Simulation summary

When the aqueous conversion of [TiO(C2H3O2)(OH)3(H2O)]²⁻ (distorted octahedral, singlet, ligand bound by 1 carboxyl O) to [Ti(C2H3O2)(OH)5]²⁻ (octahedral, singlet, ligand bound by 1 carboxyl O) (balanced by liquid water; ligand, in any protonation state: acetate) is calculated with ωB97M-V/SMD//B3LYP-D4 with no outer waters (remark: not checked against measurements), the standard Gibbs free energy change at 25 °C is 4.2 kJ mol⁻¹.